Simulation summary

| Crystal | Method | Remark | Result |
|---|---|---|---|
| rhombohedral RbTmS2(10-14)/cubic potassium zinc fluoride (110) heterojunction | r2SCAN+rVV10 with HSE06 band edges | 4f levels left out | valence band discontinuity ΔE_v (positive if higher in the film) 4.25 eV; conduction band discontinuity ΔE_c (positive if higher in the film) 1.05 eV |
| tetragonal bismuth oxyselenide (103)/trigonal CaMg2As2(0001) heterojunction | r2SCAN+rVV10 with HSE06 band edges | - | valence band discontinuity ΔE_v (positive if higher in the film) -1.23 eV; conduction band discontinuity ΔE_c (positive if higher in the film) -2.13 eV |
| amorphous Al0.5Sc0.5O0.91N0.39 on 4H-SiC | r2SCAN with hybrid band edges | a learned potential made the glass | VBO (barrier for holes from the semiconductor into the insulator) 1.02 eV |
| hexagonal ruthenium(0001) with an A15 Nb3Au(111) overlayer | r2SCAN+rVV10 | - | interface separation energy 4.61 J/m^2; shortest film–substrate distance 2.50 Å; work function difference (film minus the substrate) -1.26 eV |